Calculated properties

Crystal, Space group, Functional, Result
HfV2Ru5B2, P4/mbm, r²SCAN, Hf 5d partial density of states at the Fermi level per eV per Hf atom 0.096; V 3d partial density of states at the Fermi level per eV per V atom 0.42; Ru 4d partial density of states at the Fermi level per eV per Ru atom 0.24; B 2p partial density of states at the Fermi level per eV per B atom 0.067
Sc3ZrFe, Pnma, r²SCAN, Sc 3d partial density of states at the Fermi level per eV per Sc atom 0.64; Zr 4d partial density of states at the Fermi level per eV per Zr atom 0.97; Fe 3d partial density of states at the Fermi level per eV per Fe atom 0.37
PdAu2Sb6, #162, r²SCAN+rVV10, Pd 4d partial density of states at the Fermi level per eV per Pd atom 0.24; Au 5d partial density of states at the Fermi level per eV per Au atom 0.14; Sb 5s partial density of states at the Fermi level per eV per Sb atom 0.060; Sb 5p partial density of states at the Fermi level per eV per Sb atom 0.37
Ta6V3Ni3C2, Imm2, r²SCAN, Ta 5d partial density of states at the Fermi level per eV per Ta atom 0.66; V 3d partial density of states at the Fermi level per eV per V atom 0.91; Ni 3d partial density of states at the Fermi level per eV per Ni atom 0.73; C 2p partial density of states at the Fermi level per eV per C atom 0.080
CaYAuTe3, #12, r²SCAN+rVV10, Ca 3d partial density of states at the Fermi level per eV per Ca atom 0.006; Y 4d partial density of states at the Fermi level per eV per Y atom 0.011; Au 5d partial density of states at the Fermi level per eV per Au atom 0.008; Te 5s partial density of states at the Fermi level per eV per Te atom 0.00; Te 5p partial density of states at the Fermi level per eV per Te atom 0.016
Sc3AuGe3, #12, r²SCAN, Sc 3d partial density of states at the Fermi level per eV per Sc atom 0.75; Au 5d partial density of states at the Fermi level per eV per Au atom 0.095; Ge 4s partial density of states at the Fermi level per eV per Ge atom 0.013; Ge 4p partial density of states at the Fermi level per eV per Ge atom 0.17
Ca2Mg3Ir2Ga, #8, r²SCAN, Ca 3d partial density of states at the Fermi level per eV per Ca atom 0.38; Ir 5d partial density of states at the Fermi level per eV per Ir atom 0.43; Ga 4s partial density of states at the Fermi level per eV per Ga atom 0.066; Ga 4p partial density of states at the Fermi level per eV per Ga atom 0.73
Zr2NiZn, P4/mmm, r²SCAN, Zr 4d partial density of states at the Fermi level per eV per Zr atom 0.78; Ni 3d partial density of states at the Fermi level per eV per Ni atom 0.54; Zn 3d partial density of states at the Fermi level per eV per Zn atom 0.008
La8Co3Pt, #1, r²SCAN, La 5d partial density of states at the Fermi level per eV per La atom 0.68; La 4f partial density of states at the Fermi level per eV per La atom 0.066; Co 3d partial density of states at the Fermi level per eV per Co atom 0.43; Pt 5d partial density of states at the Fermi level per eV per Pt atom 0.13
La4Mg3Zn, P4/mmm, r²SCAN, La 5d partial density of states at the Fermi level per eV per La atom 1.55; La 4f partial density of states at the Fermi level per eV per La atom 0.11; Zn 3d partial density of states at the Fermi level per eV per Zn atom 0.019
VP, Pnma, r²SCAN, V 3d partial density of states at the Fermi level per eV per V atom 0.61; P 3p partial density of states at the Fermi level per eV per P atom 0.074
Pt9AuSn2, #123, r²SCAN, Pt 5d partial density of states at the Fermi level per eV per Pt atom 0.90; Au 5d partial density of states at the Fermi level per eV per Au atom 0.34; Sn 5s partial density of states at the Fermi level per eV per Sn atom 0.16; Sn 5p partial density of states at the Fermi level per eV per Sn atom 0.14
Ti5TaOs4, P4/mmm, r²SCAN, Ti 3d partial density of states at the Fermi level per eV per Ti atom 0.46; Ta 5d partial density of states at the Fermi level per eV per Ta atom 0.72; Os 5d partial density of states at the Fermi level per eV per Os atom 0.097
Sr2EuMoO6, #14, r²SCAN, Sr 4d partial density of states at the Fermi level per eV per Sr atom 0.017; Eu 5d partial density of states at the Fermi level per eV per Eu atom 0.065; Eu 4f partial density of states at the Fermi level per eV per Eu atom 2.31; Mo 4d partial density of states at the Fermi level per eV per Mo atom 0.41; O 2p partial density of states at the Fermi level per eV per O atom 0.038
La7In3N2, #65, r²SCAN, La 5d partial density of states at the Fermi level per eV per La atom 0.85; La 4f partial density of states at the Fermi level per eV per La atom 0.091; In 5s partial density of states at the Fermi level per eV per In atom 0.028; In 5p partial density of states at the Fermi level per eV per In atom 0.41; N 2p partial density of states at the Fermi level per eV per N atom 0.063
Y3Co8Ga, #160, r²SCAN, Y 4d partial density of states at the Fermi level per eV per Y atom 0.42; Co 3d partial density of states at the Fermi level per eV per Co atom 1.02; Ga 4s partial density of states at the Fermi level per eV per Ga atom 0.031; Ga 4p partial density of states at the Fermi level per eV per Ga atom 0.58
ZrPd2Ag, Pmmn, r²SCAN, Zr 4d partial density of states at the Fermi level per eV per Zr atom 0.87; Pd 4d partial density of states at the Fermi level per eV per Pd atom 0.14; Ag 4d partial density of states at the Fermi level per eV per Ag atom 0.051
CaPd6Sn, P-6m2, r²SCAN, Ca 3d partial density of states at the Fermi level per eV per Ca atom 0.11; Pd 4d partial density of states at the Fermi level per eV per Pd atom 0.17; Sn 5s partial density of states at the Fermi level per eV per Sn atom 0.084; Sn 5p partial density of states at the Fermi level per eV per Sn atom 0.21
Pd2Cu5Zn, #55, r²SCAN, Pd 4d partial density of states at the Fermi level per eV per Pd atom 0.13; Cu 3d partial density of states at the Fermi level per eV per Cu atom 0.084; Zn 3d partial density of states at the Fermi level per eV per Zn atom 0.005
Ca2Ni3Al9, #63, r²SCAN, Ca 3d partial density of states at the Fermi level per eV per Ca atom 0.28; Ni 3d partial density of states at the Fermi level per eV per Ni atom 0.13; Al 3p partial density of states at the Fermi level per eV per Al atom 0.13
Y2MgPd3, #164, r²SCAN, Y 4d partial density of states at the Fermi level per eV per Y atom 0.72; Pd 4d partial density of states at the Fermi level per eV per Pd atom 0.15
Ba2AgAu6Bi, C2/m, r²SCAN, Ba 5d partial density of states at the Fermi level per eV per Ba atom 0.41; Ag 4d partial density of states at the Fermi level per eV per Ag atom 0.045; Au 5d partial density of states at the Fermi level per eV per Au atom 0.055; Bi 6s partial density of states at the Fermi level per eV per Bi atom 0.026; Bi 6p partial density of states at the Fermi level per eV per Bi atom 0.59
Y6Al2CN, #225, r²SCAN, Y 4d partial density of states at the Fermi level per eV per Y atom 0.44; Al 3p partial density of states at the Fermi level per eV per Al atom 0.017; C 2p partial density of states at the Fermi level per eV per C atom 0.026; N 2p partial density of states at the Fermi level per eV per N atom 0.019
Y5Ir4Pd, P4/mmm, r²SCAN, Y 4d partial density of states at the Fermi level per eV per Y atom 0.25; Ir 5d partial density of states at the Fermi level per eV per Ir atom 0.32; Pd 4d partial density of states at the Fermi level per eV per Pd atom 0.14